DFT results

CAM-B3LYP predicts that hexagonal Sr3Ca3SnSi2 in P-62c (remark: doubtful: it includes the strain energy of another functional's geometry) has a ΔH_mix relative to SrCaSn (P-62m) and SrCaSi (P-62m) of -1.639 meV/atom.
r2SCAN meta-GGA gives hexagonal Sr3Ca3Sn2Si in P-62c a ΔH_mix relative to SrCaSn (P-62m) and SrCaSi (P-62m) of 5.747 meV/atom.